ordered Ge₀.₅Si₀.₅O₂(010) surface (No. 65), 15.3 Å thick / HSE06@PBE / calculated band gap: 4.00 eV